Computed values

With HSE06+D3(BJ), we obtain for ordered HfTe0.5Se0.5S4 (P-1, no. 2) a K0 of 43 GPa. Calculations on L12 Rh3Ta (uniaxial strain ε = +2.4% along [001]) with r2SCAN+rVV10 yield a D(E) averaged from about 0.2 eV below to about 0.2 eV above EF of 0.496 states/eV per atom, an average Fermi velocity of 5.478 10⁵ m/s, an energy difference ΔE with respect to the unstrained lattice of 8.432 meV/atom and a σ_uniaxial (tensile > 0) of 7.897 GPa. Calculations on PbAg2SeTe2 (Cmc2_1, no. 36) with GGA-PBEsol (remark: without LO-TO splitting) yield a highest optical phonon frequency at Γ of 161 1/cm. Calculations on CdKSbBr5Cl (P1, no. 1) with PET-OMAD-S (machine-learned potential) yield a V/N of 34.2 A^3/atom. Calculations on BaSbAsO6 (P312, no. 149) with PET-OMAD-S+D3(BJ) (machine-learned potential) yield a Voigt–Reuss–Hill shear modulus of 46.49 GPa, a polycrystalline Young's modulus (Hill) of 121.4 GPa, a C11 of 220.2 GPa, a C12 of 101.5 GPa, a C13 of 57.10 GPa and a C33 of 122.7 GPa. Calculations on Al2InAsPSb (C2, no. 5) with GGA-PBEsol yield an electron band mass of 0.09 m₀. With PET-OMAD-S (machine-learned potential), we obtain for ordered GaAs0.8Sb0.2 (R3m, no. 160) (remark: without LO-TO splitting) a highest optical phonon frequency at Γ of 258 1/cm. With optPBE-vdW, we obtain for ordered Ga0.75Al0.25As0.5Sb0.5 (Pmm2, no. 25) a formation energy per atom of -0.25 eV per atom. Calculations on Sn2LaKO6 (Imm2, no. 44) with r²SCAN yield a formation energy per atom of -2.34 eV per atom. Calculations on Ca3N2 (P-3m1) (+2.4% biaxial strain in the (10-10) plane) with evGW@r2SCAN yield a theoretical band gap of 2.80 eV. As measured, unstrained Ca3N2 (α, anti-bixbyite, Ia-3) has a band gap of 1.55 eV. Calculations on ordered Ba2Zn0.5Cd0.5 (Cmmm, no. 65) with r2SCAN+SOC yield a V/N of 45.7 A^3/atom. With optB88-vdW, we obtain for A15 IrCr3 (remark: without LO-TO splitting) a highest optical phonon frequency at Γ of 245 1/cm. With HSE, we obtain for Al4CuAg (P4/mmm, no. 123) (with the lattice vectors of AgCuGa4) (remark: doubtful: the k-mesh, or the interpolation on it, may be too coarse) a D(E) averaged from about 0.2 eV below to about 0.2 eV above EF of 0.256 states/eV per atom. Calculations on skippenite (Bi2Se2Te) (3 GPa) with r2SCAN+D3(BJ) yield a lattice parameter a of 4.171 Å, a length of lattice vector c of 28.63 Å, a crystal density of 8.127 g cm⁻³, an average nearest-neighbor distance of 2.912 Å, a min. Se–1NN distance of 2.843 Å and a first-shell Se bond distance (max.) of 2.843 Å. As measured, Bi2Se2Te (tetradymite structure, R-3m) at ambient pressure has a density of 7.94 g/cm³ (from X-ray cell). As measured, Bi2Se2Te (tetradymite-type, R-3m) at ambient pressure has a = 4.183, c = 29.137 Å. With LDA, we obtain for SrMgZnAl2 (Imm2) a D(E) averaged from about 0.2 eV below to about 0.2 eV above EF of 0.392 states/eV per atom. With PBEsol+DMFT, we obtain for V3TaP2 (I4mm, no. 107) a largest screened d-shell local moment in the paramagnetic phase of 0.508 Bohr magnetons, a max. instantaneous d moment of 1.967 Bohr magnetons and a m*/m_band of 1.296.